Within r2SCAN+rVV10, the reaction Hf(NMe2)4 → Hf(NMe2)3* + NMe2* (Hf(NMe2)4 = tetrakis(dimethylamido)hafnium) at a full inhibitor layer of pentanenitrile (bound by BuCN → C5H8N* + ½ H2; 2.7 per nm²) on bare W(110) (1.48 nm² cell) is found to have a reacting Hf-N distance at the transition state of 3.03 Å and a reacting N-W distance at the transition state of 2.11 Å.